DFT results

Task: estimate the r2SCAN meta-GGA result for the YScTe2S2(0 1 1) surface (P1).
Answer: E_surf 0.17 J m-2

Task: estimate the r2SCAN meta-GGA result for the (211) surface of RuRh3Al4 (Im-3m).
Answer: vacuum work function 4.53 eV

Q: What does HSE06 hybrid DFT give for Rb2PdSnTe4 (I4/mcm)?
A: The calculated smallest direct gap is 1.78 eV and the calculated band gap with SOC is 1.57 eV.

Q: What does rev-vdW-DF2 give for Na2N (Immm)?
A: The net magnetization is 0.00 μ_B/atom.

Task: estimate the Boltzmann equation in r²SCAN result for Al2SbAs (I-42d) (temperature: 300).
Answer: average lattice thermal conductivity at 300 K (r2SCAN) 43.7 W/(m·K), smallest principal value of the lattice thermal conductivity tensor at 300 K from the Boltzmann transport equation with r²SCAN 40.73 W/(m·K), lattice thermal conductivity anisotropy ratio κ_max/κ_min at 300 K (BTE, r2SCAN) 1.11, average phonon broadening relative to mode frequency at 300 K from the BTE with the r2SCAN functional 0.20 % and ratio of coherence conductivity κc to total lattice thermal conductivity κL at 300 K (BTE with the r2SCAN functional) 1.00 %

In the lab, B6P (R-3m) shows a density of 2.6 g/cm³ (rhombohedral).
Task: estimate the r2SCAN meta-GGA result for boron subphosphide (R-3m).
Answer: ρ_calc 2.61 g/cm3, ΔE vs. competing phases -188 meV per atom and cohesion energy 6.09 eV/atom

Task: estimate the a learned potential, on a structure that the potential relaxed and DFT didn't result for LiIr2SnGe2 (P63/mmc).
Answer: volume of the MLFF-optimized structure without DFT optimization 15.53 Å³/atom, E_f (MLIP energy and geometry, not DFT-relaxed) -0.375 eV/atom and ML-potential decomposition energy (negative if stable, structure relaxed by the potential and not by DFT) 14 meV per atom

Task: estimate the r²SCAN+rVV10 result for the MgIn6As4Se4(1 1 1) surface (F-43m).
Answer: E_surf 0.79 J m-2

Task: estimate the r²SCAN+rVV10 result for K3Tc4O12 (P4/mmm).
Answer: atomic volume 11.9 Å³/atom

Task: estimate the r2SCAN meta-GGA result for MoReOsB6 (Ama2).
Answer: net magnetization 0.00 μ_B/atom

Task: estimate the AMSET without the carriers' screening of phonons (r²SCAN's bands fitted to HSE06's, with spin-orbit coupling) result for TiAuTl (F-43m) (temperature: 600, bands: hse06, carriers: electrons, doping: 19).
Answer: n-type carrier mobility at 600 K computed with AMSET 80 cm²/(V s), AMSET-calculated n-type mobility at 600 K along the axis with the second-highest mobility 80 cm²/(V s), fraction of electron scattering due to polar phonons in the pure crystal at 600 K 86 %, intrinsic electron–polar-phonon scattering rate at 600 K 19.7 per ps, AMSET-calculated mobility at 600 K for an electron concentration of 10¹⁹ cm⁻³ 64 cm²/(V s) and σ (AMSET, ne = 10¹⁹ cm⁻³, T = 600 K) 106 S/cm

Q: What does r²SCAN+rVV10 give for Hg8Mo3O13 (P2/c)?
A: The bulk elastic modulus is 49 GPa.